Calculated properties

r2SCAN run on HfNi6Ga (P4/mmm, #123) finished: electrons per atom (filled shells, Ga 4p) = 2.5, band centre from the Fermi level (filled shells, Ga 4p) = -4.34 eV
r²SCAN+rVV10 run on CsNaZrCl6 (P-31c) finished: mean electron effective mass = 15.00 electron masses
r2SCAN run on Pd8AuGa2 (Immm, #71) finished: field gradient Vzz (Ga) = -3.18 ×10²¹ V/m², field gradient's asymmetry (Ga) = 0.45, quadrupole coupling size (Ga) = 13.2 MHz, highest NQR line (Ga) = 6.80 MHz
r2SCAN run on Cu5AgAu6 (Immm, #71) finished: field gradient Vzz (Ag) = -2.37 ×10²¹ V/m², field gradient's asymmetry (Ag) = 0.11
r2SCAN run on SrPd2In (Pmma) finished: states at the Fermi level per eV per atom of its element (Sr 4d) = 0.27, states at the Fermi level per eV per atom of its element (Pd 4d) = 0.22, states at the Fermi level per eV per atom of its element (In 5s) = 0.050, states at the Fermi level per eV per atom of its element (In 5p) = 0.57
r2SCAN run on TmPd2Sn (Fm-3m, #225) finished: permittivity at 633 nm (ε1) = -7.2, permittivity at 633 nm (ε2) = 15
r2SCAN run on YNi3Ga2 (P6/mmm) finished: states at the Fermi level per eV per atom of its element (Y 4d) = 0.51, states at the Fermi level per eV per atom of its element (Ni 3d) = 0.44, states at the Fermi level per eV per atom of its element (Ga 4s) = 0.025, states at the Fermi level per eV per atom of its element (Ga 4p) = 0.31
r²SCAN+rVV10 run on C10H11BrO3 (Cc) finished: elastic constant (C46) = 0.2 GPa
r²SCAN+rVV10 run on BiNi2Te3 (C2/m) finished: interband ε2 (0.5 eV) = 76, interband ε2 (0.75 eV) = 50, interband ε2 (1 eV) = 40, interband ε2 (1.25 eV) = 32, interband ε2 (1.5 eV) = 29, interband ε2 (2 eV) = 22
r2SCAN run on Ti2NbGa (Cmcm, #63) finished: permittivity at 633 nm (ε1) = 2.5, permittivity at 633 nm (ε2) = 23
r²SCAN+U run on Er2Mn2O7 pyrochlore finished: bulk over shear modulus = 1.70, longitudinal sound speed = 7.03 km/s, transverse sound speed = 4.04 km/s, mean sound speed = 4.48 km/s, Debye temperature = 603 K, minimum lattice thermal conductivity = 1.7 W/(m K)
r2SCAN run on Sr8Pd2Pt (C2/m, #12) finished: bulk modulus = 23 GPa